trigonal Gd₂NH₂F (space group P3̄m1); r²SCAN; theoretical density: 8.48 g/cm³; energy above the convex hull of competing phases: 119 meV atom⁻¹; cohesive energy: 4.82 eV/atom